Computed values

With r2SCAN+rVV10, we obtain for NiCo2Pt (P4/mmm) a density of states within about 0.2 eV of the Fermi level of 0.724 states/eV per atom, a mean Fermi velocity of 4.224 10⁵ m/s, a spin polarisation near the Fermi level of -62.70 % and a largest spin moment on one atom of 2.056 μB.
Calculations on La1 S2 Y1 (P4/mmm) with r2SCAN+rVV10 yield an energy of formation of -2.4 eV/atom.
With r2SCAN+rVV10, we obtain for Heusler YPd<sub>2</sub>Sn an energy of formation of -0.9 eV/atom.
Calculations on Au1 Ca2 Cu3 (Cm) with GGA-PBEsol yield a phonon-limited resistivity at 300 K of 9 μΩ cm.
In the lab, unstrained Bi1 Cu1 O1 Te1 (P4/nmm) shows a band gap of 0.4 eV (approximate value). With HSE, we obtain for Bi1 Cu1 O1 Te1 (P4/nmm) (-0.75% axial strain in the [100] direction) a calculated band gap of 0.5 eV.
With GGA-PBEsol, we obtain for ordered MgS<sub>0.5</sub>Se<sub>0.25</sub>Te<sub>0.25</sub> (Cm) (remark: doubtful) a hole mass (harmonic mean over directions) of 0.638 m_e.
With PET-OMat-S (machine-learned potential), we obtain for La1 Pt1 Zn1 (P-6m2) an elastic constant C44 of 17.42 GPa, a Poisson's ratio (Hill average) of 0.434, a longitudinal speed of sound in a polycrystal of 3.185 km/s, a transverse speed of sound in a polycrystal of 1.090 km/s and an elastic Debye temperature of 130.4 K.
With r²SCAN, we obtain for Ag2 Au3 Zn1 (P4/mmm) (with the lattice vectors of Ag<sub>2</sub>Pd<sub>3</sub>Zn) a mean distance to the nearest neighbour of 2.706 Å and a mean distance from the Au site to its first shell of neighbours of 2.823 Å.
With MACE-MPA-0+D3(BJ) (machine-learned potential), we obtain for S4 Se2 Sn2 Zr1 (P3m1) (+1.5% axial strain in the [11-20] direction) an energy relative to the unstrained cell of 1.759 meV/atom and a uniaxial stress, positive in tension of 1.615 GPa.
With GGA-PBEsol, we obtain for Cd2 K2 O1 Se2 (C2/m) (-3% equibiaxial strain in (010)) an energy relative to the unstrained cell of 7.584 meV/atom and a mean in-plane stress, positive in tension of -1.686 GPa.
Calculations on Ag1 F6 Na1 Sn2 (R3) with HSE yield a calculated smallest direct gap of 4.422 eV.
With DFT-LDA, we obtain for Ni5Sn (Cmmm) a net moment of 0.1 μB/atom.